| Formula | Case | Method | Remark | Result |
|---|---|---|---|---|
| an O vacancy with added 2 F near the interface of amorphous La2O3 on amorphous SiO2 | 1.8 Å into the amorphous La2O3 from interface 1 | HISS | one site in one model; includes a wider rearrangement of the stack; not checked against measurements | total energy gain from adding 2 free F atoms, charge state 0 throughout 14.41 eV; total detachment energy of 2 F to free atoms, Fermi level at the conduction band edge of amorphous La2O3 14.41 eV |
| O vacancy with 2 F atoms added near the interface between amorphous Al2O3 and monolayer WSe2 | 1.7 Å into the a-Al2O3 from interface 1 | r2SCAN+rVV10 | one site in one model; not checked against measurements | total energy gain from adding 2 free F atoms, charge state 0 throughout 11.92 eV; binding energy (positive if bound) relative to 2 free F atoms (Fermi level at the VBM of monolayer WSe2) 11.92 eV; binding energy (positive if bound) relative to 2 free F atoms (Fermi level at mid-gap of monolayer WSe2) 11.92 eV; binding energy (positive if bound) relative to 2 free F atoms (Fermi level at the CBM of monolayer WSe2) 11.92 eV |
| O-vacancy–2F complex near the interface of an orthorhombic Hf0.5Zr0.5O2(100) layer on amorphous SiO2 | 1.9 Å into the a-SiO2 from interface 1 | r2SCAN | one site in one model; not checked against measurements | total energy gain from adding 2 free F atoms, charge state 0 throughout 9.43 eV; binding energy (positive if bound) relative to 2 free F atoms (Fermi level at mid-gap of orthorhombic Hf0.5Zr0.5O2) 9.43 eV; binding energy (positive if bound) relative to 2 free F atoms (Fermi level at the CBM of orthorhombic Hf0.5Zr0.5O2) 9.43 eV |
| V_N–2F complex near the interface of Si3N4 on the polar GaN faces | interface 1 (Si3N4 on Ga-polar GaN(0001)), 1.4 Å into the GaN | HSE06 | one site in one model; a lower state of another sort isn't counted; the defect moves or rebonds away from this site; not checked against measurements | total energy gain from adding 2 free F atoms, charge state -1 throughout 8.69 eV; energy released on binding 2 free F atoms, EF = E_CBM of GaN 8.69 eV |
| O-deficient site (V_O) with 2 F added, close to the a-ZrO2/a-Al2O3 interface | 0.1 Å into the a-Al2O3 from interface 1 | HISS | one site in one model; its depth differs with its charge; not checked against measurements | total detachment energy of 2 F to free atoms, Fermi level at the conduction band edge of amorphous ZrO2 11.84 eV |
| N-vacancy–2F complex near the interface of an Al2O3 overlayer on GaN(0001) | interface 2 (Al2O3 on N-polar GaN(000-1)), 0.9 Å into the GaN | HSE06 | one site in one model; includes a wider rearrangement of the stack; its depth differs with its charge; not checked against measurements | total energy gain from adding 2 free F atoms, charge state +1 throughout 8.76 eV; energy gained on binding 2 isolated fluorine atoms, Fermi level at mid-gap of GaN 8.76 eV; energy released on binding 2 free F atoms, EF = E_CBM of GaN 8.76 eV |
| O vacancy decorated with 2 F near the interface of amorphous HfO2 on amorphous SiO2 (model no. 2) | 1.0 Å into the a-HfO2 from interface 1 | HSE06 | one site in one model; not checked against measurements | total energy gain from adding 2 free F atoms, charge state 0 throughout 12.20 eV; total detachment energy of 2 F to free atoms, Fermi level at the conduction band edge of amorphous HfO2 12.20 eV |
| O vacancy with added 2 F near the interface of SiO2 on Si(001) (model 3) | depth in Si = 0.3 Å, relative to interface 1 | HISS | one site in one model; includes a wider rearrangement of the stack; not checked against measurements | total energy gain from adding 2 free F atoms, charge state 0 throughout 9.71 eV; binding energy relative to 2 free F atoms (positive if bound), Fermi level at the VBM of Si 9.71 eV; E_bind (positive = bound) referenced to 2 F atoms in vacuum, EF = (E_VBM + E_CBM)/2 of Si 9.71 eV; binding energy relative to 2 free F atoms (positive if bound), Fermi level at the CBM of Si 9.71 eV |